| compound | space group | theory | result |
|---|---|---|---|
| NiHf2 | I4/mcm, tetragonal | DFT (r2SCAN) | closest Ni–Ni contact distance 2.61 Å; minimum hafnium–nickel bond distance d_min 2.72 Å |
| NpK2Rb3O6 | C2/m, monoclinic | DFT (r2SCAN) | minimum neptunium–oxygen bond distance d_min 2.03 Å; minimum potassium–oxygen bond distance d_min 2.74 Å; minimum rubidium–oxygen bond distance d_min 2.77 Å |
| C10S2Cl6 | Pc | r2SCAN+rVV10 | closest C–C contact distance 1.38 Å; minimum carbon–chlorine bond distance d_min 1.71 Å; minimum carbon–sulfur bond distance d_min 1.74 Å |
| Ir2RhLa | R-3m, rhombohedral | DFT (r2SCAN) | minimum rhodium–iridium bond distance d_min 2.62 Å; minimum lanthanum–rhodium bond distance d_min 3.09 Å; minimum lanthanum–iridium bond distance d_min 3.10 Å |
| Pd4Ni | R-3m, rhombohedral | DFT (r2SCAN) | minimum nickel–palladium bond distance d_min 2.57 Å; closest Pd–Pd contact distance 2.74 Å |
| AuPd2Y5 | I4/mcm, tetragonal | DFT (r2SCAN) | closest Pd–Pd contact distance 2.90 Å; minimum yttrium–palladium bond distance d_min 2.95 Å; minimum yttrium–gold bond distance d_min 3.22 Å |
| KCuPdS5 | P21/m | DFT (r2SCAN) | closest S–S contact distance 2.04 Å; minimum copper–sulfur bond distance d_min 2.24 Å; minimum palladium–sulfur bond distance d_min 2.36 Å; minimum potassium–sulfur bond distance d_min 3.29 Å |
| YPb3 | Pm-3m | DFT (r2SCAN) | minimum yttrium–lead bond distance d_min 3.44 Å |